Calculated properties

DFT-PBEsol gives Ga5Al3P4As4 (#8) an isotropic aggregate VP of 5.793 km s⁻¹, an aggregate shear-wave velocity VS of 3.321 km s⁻¹ and a θD from elastic constants of 395.3 K. revPBE gives Ga2AlAs3 (#44) a volume of 24.7 Å³ per atom. LAK predicts that LiAlHf2O6 (#25) (remark: doubtful: it includes the strain energy of another functional's geometry) has a heat of formation of -3.21 eV per atom. DFT-r2SCAN predicts that Ta2Nb5VN8 (P3m1) (at 9 GPa) has a change in cell volume of -3.503 %. PET-MAD-S 1.6 (machine-learned potential) gives B2AlP2As (P3m1) a volume of 15.1 Å³ per atom. PBE+U predicts that CoTiO3 (R-3) has a total magnetic moment per atom of 0.00 μB per atom. rSCAN predicts that In3GaP3Sb (#25) (sheared by +3.38% between the [001] and [100] axes) has a calculated minimum direct energy gap of 0.241 eV. DFT-PBE gives CdZnSSe (P3m1) (-0.5% biaxial strain in the (0001) plane) (remark: doubtful) an average high-frequency dielectric constant of 6.670 and a directionally averaged long-wavelength refractive index of 2.583.